tetragonal ScGeNbO$_6$ (space group P4$_2$nm) by DFT-r2SCAN => rms displacement along one axis at 0 K (Sc) 0.042 Å, rms displacement along one axis at 0 K (Ge) 0.034 Å, rms displacement along one axis at 0 K (Nb) 0.032 Å, rms displacement along one axis at 0 K (O) 0.053 Å
monoclinic Na$_2$Sb$_4$O$_7$ (space group C2/c) by DFT-r2SCAN => rms displacement along one axis at 0 K (Na) 0.070 Å, rms displacement along one axis at 0 K (Sb) 0.039 Å, rms displacement along one axis at 0 K (O) 0.063 Å
V5Te4 (space group C2/m) by DFT-r2SCAN => rms displacement along one axis at 0 K (V) 0.043 Å, rms displacement along one axis at 0 K (Te) 0.036 Å
CdZnSe2 (space group I-42d) by r²SCAN+rVV10 => rms displacement along one axis at 0 K (Cd) 0.046 Å, rms displacement along one axis at 0 K (Zn) 0.050 Å, rms displacement along one axis at 0 K (Se) 0.044 Å
tetragonal vanadyl phosphate (space group P4/n) by r²SCAN+rVV10 => rms displacement along one axis at 0 K (V) 0.039 Å, rms displacement along one axis at 0 K (P) 0.041 Å, rms displacement along one axis at 0 K (O) 0.059 Å
cubic Ga$_4$SbAs$_3$ (space group P$\bar{4}$3m) by r²SCAN+rVV10 => rms displacement along one axis at 0 K (Ga) 0.044 Å, rms displacement along one axis at 0 K (Sb) 0.037 Å, rms displacement along one axis at 0 K (As) 0.041 Å
monoclinic indium aluminum sulfide InAlS$_2$ (space group C2/m) by r²SCAN+rVV10 => rms displacement along one axis at 0 K (In) 0.049 Å, rms displacement along one axis at 0 K (Al) 0.053 Å, rms displacement along one axis at 0 K (S) 0.055 Å
AgAuP3 (space group C2/m) by DFT-r2SCAN => rms displacement along one axis at 0 K (Ag) 0.049 Å, rms displacement along one axis at 0 K (Au) 0.038 Å, rms displacement along one axis at 0 K (P) 0.048 Å
TlTbSe2 (space group R-3m) by r²SCAN+rVV10 => rms displacement along one axis at 0 K (Tl) 0.045 Å, rms displacement along one axis at 0 K (Tb) 0.036 Å, rms displacement along one axis at 0 K (Se) 0.043 Å
inverse perovskite InTi$_3$C by DFT-r2SCAN => rms displacement along one axis at 0 K (Ti) 0.042 Å, rms displacement along one axis at 0 K (In) 0.035 Å, rms displacement along one axis at 0 K (C) 0.053 Å
orthorhombic magnesium nickel oxide Mg$_2$NiO$_3$ (space group Immm) by r²SCAN+U => rms displacement along one axis at 0 K (Mg) 0.047 Å, rms displacement along one axis at 0 K (Ni) 0.037 Å, rms displacement along one axis at 0 K (O) 0.051 Å
cubic barium calcium iron oxide Ba$_2$CaFeO$_6$ (space group Fm$\bar{3}$m) by r²SCAN+U => rms displacement along one axis at 0 K (Ba) 0.038 Å, rms displacement along one axis at 0 K (Ca) 0.043 Å, rms displacement along one axis at 0 K (Fe) 0.037 Å, rms displacement along one axis at 0 K (O) 0.062 Å
UB2O6 (space group C2/c) by r²SCAN+rVV10 => rms displacement along one axis at 0 K (U) 0.029 Å, rms displacement along one axis at 0 K (B) 0.056 Å, rms displacement along one axis at 0 K (O) 0.063 Å
tetragonal ZnCaAsF (space group P4/nmm) by DFT-r2SCAN => rms displacement along one axis at 0 K (Ca) 0.053 Å, rms displacement along one axis at 0 K (Zn) 0.048 Å, rms displacement along one axis at 0 K (As) 0.042 Å, rms displacement along one axis at 0 K (F) 0.062 Å
Mg2Ga2Se5 (space group P-3m1) by r²SCAN+rVV10 => rms displacement along one axis at 0 K (Mg) 0.061 Å, rms displacement along one axis at 0 K (Ga) 0.044 Å, rms displacement along one axis at 0 K (Se) 0.044 Å
triclinic barium calcium cobalt fluoride BaCaCo$_2$F$_8$ (space group P$\bar{1}$) by r²SCAN+U => rms displacement along one axis at 0 K (Ba) 0.041 Å, rms displacement along one axis at 0 K (Ca) 0.049 Å, rms displacement along one axis at 0 K (Co) 0.045 Å, rms displacement along one axis at 0 K (F) 0.067 Å
rhombohedral Sr$_4$TeS$_3$ (space group R$\bar{3}$m) by r²SCAN+rVV10 => rms displacement along one axis at 0 K (Sr) 0.043 Å, rms displacement along one axis at 0 K (Te) 0.039 Å, rms displacement along one axis at 0 K (S) 0.054 Å
orthorhombic Hg$_2$GeO$_4$ (space group Fddd) by r²SCAN+rVV10 => rms displacement along one axis at 0 K (Hg) 0.036 Å, rms displacement along one axis at 0 K (Ge) 0.038 Å, rms displacement along one axis at 0 K (O) 0.063 Å
orthorhombic cesium manganese telluride Cs$_2$Mn$_3$Te$_4$ (space group Ibam) by r²SCAN+rVV10 => rms displacement along one axis at 0 K (Cs) 0.050 Å, rms displacement along one axis at 0 K (Mn) 0.051 Å, rms displacement along one axis at 0 K (Te) 0.044 Å
triclinic SrMn$_2$P$_4$O$_{14}$ (space group P$\bar{1}$) by r²SCAN+U => rms displacement along one axis at 0 K (Sr) 0.045 Å, rms displacement along one axis at 0 K (Mn) 0.039 Å, rms displacement along one axis at 0 K (P) 0.040 Å, rms displacement along one axis at 0 K (O) 0.059 Å
Sr6NiRu2O12 (space group C2/m) by r²SCAN+U => rms displacement along one axis at 0 K (Sr) 0.040 Å, rms displacement along one axis at 0 K (Ni) 0.037 Å, rms displacement along one axis at 0 K (Ru) 0.029 Å, rms displacement along one axis at 0 K (O) 0.060 Å
cubic hafnium tungstate (space group P2$_1$3) by DFT-r2SCAN => rms displacement along one axis at 0 K (Hf) 0.030 Å, rms displacement along one axis at 0 K (W) 0.032 Å, rms displacement along one axis at 0 K (O) 0.068 Å
monoclinic barium magnesium gallium arsenide Ba$_2$MgGa$_2$As$_4$ (space group C2/m) by r²SCAN+rVV10 => rms displacement along one axis at 0 K (Ba) 0.042 Å, rms displacement along one axis at 0 K (Mg) 0.071 Å, rms displacement along one axis at 0 K (Ga) 0.045 Å, rms displacement along one axis at 0 K (As) 0.044 Å
cubic RhPS (space group P2$_1$3) by DFT-r2SCAN => rms displacement along one axis at 0 K (Rh) 0.030 Å, rms displacement along one axis at 0 K (P) 0.041 Å, rms displacement along one axis at 0 K (S) 0.041 Å
FeSb2 (space group Pnnm) by DFT-r2SCAN => rms displacement along one axis at 0 K (Fe) 0.040 Å, rms displacement along one axis at 0 K (Sb) 0.035 Å
tetragonal zirconium cobalt silicide ZrCo$_2$Si$_2$ (space group I4/mmm) by DFT-r2SCAN => rms displacement along one axis at 0 K (Zr) 0.036 Å, rms displacement along one axis at 0 K (Co) 0.036 Å, rms displacement along one axis at 0 K (Si) 0.043 Å
orthorhombic terbium(III) sulfide (space group Pnma) by DFT-r2SCAN => rms displacement along one axis at 0 K (Tb) 0.034 Å, rms displacement along one axis at 0 K (S) 0.049 Å
tetragonal chromium tin nitride Cr$_3$SnN (space group P$\bar{4}$m2) by DFT-r2SCAN => rms displacement along one axis at 0 K (Cr) 0.045 Å, rms displacement along one axis at 0 K (Sn) 0.037 Å, rms displacement along one axis at 0 K (N) 0.053 Å
L21 TiRu$_2$Si by DFT-r2SCAN => rms displacement along one axis at 0 K (Ru) 0.030 Å, rms displacement along one axis at 0 K (Ti) 0.037 Å, rms displacement along one axis at 0 K (Si) 0.046 Å
trigonal lanthanum platinum aluminum oxide LaPtAlO$_6$ (space group P312) by DFT-r2SCAN => rms displacement along one axis at 0 K (La) 0.038 Å, rms displacement along one axis at 0 K (Pt) 0.027 Å, rms displacement along one axis at 0 K (Al) 0.046 Å, rms displacement along one axis at 0 K (O) 0.057 Å
tetragonal copper gallium aluminum sulfide Cu$_2$GaAlS$_4$ (space group I$\bar{4}$2m) by DFT-r2SCAN => rms displacement along one axis at 0 K (Cu) 0.052 Å, rms displacement along one axis at 0 K (Ga) 0.043 Å, rms displacement along one axis at 0 K (Al) 0.051 Å, rms displacement along one axis at 0 K (S) 0.049 Å
rhombohedral FeMg$_2$AsO$_6$ (space group R3) by r²SCAN+U => rms displacement along one axis at 0 K (Mg) 0.048 Å, rms displacement along one axis at 0 K (Fe) 0.038 Å, rms displacement along one axis at 0 K (As) 0.031 Å, rms displacement along one axis at 0 K (O) 0.051 Å